Computed values

titanium disilicide (#63), C49 structure, axes a < c < b, uniaxial tension along [100], other stresses relaxed
functional: DFT (r2SCAN)
remark: past the first instability in r2SCAN
shortest Si-Si distance (among the unstrained crystal's neighbours, at the highest stress): 2.39 Å
longest Si-Si distance (among the unstrained crystal's neighbours, at the highest stress): 2.68 Å
shortest Ti-Si distance (among the unstrained crystal's neighbours, at the highest stress): 2.62 Å
longest Ti-Si distance (among the unstrained crystal's neighbours, at the highest stress): 2.97 Å